Calculated properties

## LaY$_{3}$N$_{4}$ (Cmmm)
PET-OMAD-S (machine-learned potential) results
mean atomic volume: 15 Å3/atom

## AgIn$_{4}$ (C2/m)
PET-OMat-S (machine-learned potential) results
ΔE$_{f}$: 0.0 eV/atom

## Ta$_{2}$Nb$_{4}$CN$_{2}$ (C2), uniaxially strained by -0.5% along [001]
DFT-r2SCAN results
lattice constant a: 5.344 Å
b-axis lattice constant: 9.261 Å
c lattice constant: 4.923 Å
density: 10.54 g/cc
mean nearest-neighbor separation: 2.163 Å
minimum first-shell coordination distance d$_{min}$ of Nb: 2.167 Å

## double perovskite Ba$_{2}$CdOsO$_{6}$
rev-vdW-DF2 results
computed bandgap: 0.0 eV

## YInAlN3 (Imm2), at 8 GPa
HSE06@PBE results
computed minimum direct band gap: 2.696 eV

## CoPd (P4/mmm)
DFT-PBE results
net spin moment: 1.1 μ_B/atom
measured: CoPd (Fm-3m): saturation moment per atom = 1.16 μB (extrapolated to 0 K and infinite field, magnetic induction)

## L10 TiGa, biaxially strained by +2.4% in the (001) plane, cell otherwise fixed
PET-MAD-S 1.6 (machine-learned potential) results
remark: without LO-TO splitting
highest optical phonon frequency at Γ: 253 cm-1

## C5SiN8 (I-4)
DFT-PBEsol results
remark: doubtful
reciprocal of the direction-averaged inverse hole effective mass: 1.193 m_0

## Zn$_{2}$AsI (R3m)
GW (G₀W₀@PBEsol) results
computed bandgap: 1.0 eV

## WSSe (P$\bar{3}$m1), uniaxially strained by -1% along [11$\bar{2}$0]
PBE+D3(BJ) results
remark: doubtful
electron effective mass: 0.49 m_0

## SnPb2S3 (Immm), +4.5% biaxial strain in the (001) plane
DFT-PBE results
computed bandgap: 0.0 eV

## CaCr4Zn8 (I4/mmm)
DFT-PBE results
largest on-site spin moment: 2.500 μB